tetragonal CdSc₂Ag (P4/mmm), in the unit cell of CdY₂Ag by MS2 => theoretical energy band gap 0.00 eV
monoclinic In₄AlGaN₆ (Pm), uniaxially strained by +2% along [100] by r²SCAN (remark: without LO-TO splitting) => maximum zone-center phonon frequency (no LO-TO splitting) 679 1/cm
cubic HfPtRhIn (F4̄3m) by HSE => D(E) averaged from about 0.2 eV below to about 0.2 eV above E_F 0.434 states/eV per atom, average v_F 6.677 10⁵ m/s
CrB-type niobium monoboride, +4.5% (010) biaxial strain, out-of-plane dimension fixed by r²SCAN => D(E) averaged from about 0.2 eV below to about 0.2 eV above E_F 0.231 states/eV per atom, average v_F 5.494 10⁵ m/s, strain energy E_s 89.13 meV/atom, average in-plane stress (tensile positive) 25.10 GPa
tetragonal Rb₂TeCl₆ (rubidium hexachlorotellurate) (I4/m) by GGA-PBEsol => stiffness matrix element C44 3.37 GPa, maximum zone-centre vibrational frequency of the computational cell 282.7 1/cm, ν_VRH 0.327, v_L (polycrystal) 2.251 km/s, v_t (polycrystal) 1.142 km/s, θ_D^el 122.9 K
tetragonal Pd₄Mg₃Al (I4/mmm) by r²SCAN => room-temperature resistivity 5.8 μΩ cm
rhombohedral LiIn₂NbO₆ (R3) by r2SCAN+D3(BJ)-ATM => reciprocal of the direction-averaged inverse hole effective mass 2.172 m_0
zinc blende cadmium selenide (F4̄3m), +2.4% biaxial strain parallel to (110) by HSE => theoretical lowest direct band-gap energy E_dir 1.294 eV; vs observed: unstrained CdSe (zincblende, F-43m): band gap 1.7 eV (300 K)
Ca2Ag3Ga (Cm) by BEEF-vdW => average volume per atom 24.0 Å³ per atom
15R-zinc sulphide by r2SCANh => theoretical energy band gap 3.45 eV; vs observed: ZnS (β, F-43m): band gap 3.66 eV
cubic VRe (Pm3̄m) by GGA-PBEsol => stiffness matrix element C44 135.8 GPa, ν_VRH 0.290, v_L (polycrystal) 5.922 km/s, v_t (polycrystal) 3.219 km/s, θ_D^el 448.3 K
CuB2O4 (C2/c) by PET-OMat-S (machine-learned potential) (remark: not the ground state; without LO-TO splitting) => maximum zone-center phonon frequency (no LO-TO splitting) 1087 1/cm